Simulation summary

Task: estimate the r2SCAN, harmonic result for Mg3ZnSe4 [P-43m, no. 215].
Answer: maximum phonon frequency (r2SCAN) 339 cm-1, lowest phonon frequency at cell-doubling wave vectors from r2SCAN (negative values denote imaginary modes) 54 cm-1 and ratio of the upper to the lower edge of the first phononic band gap (r2SCAN, 1 if gapless) 1.303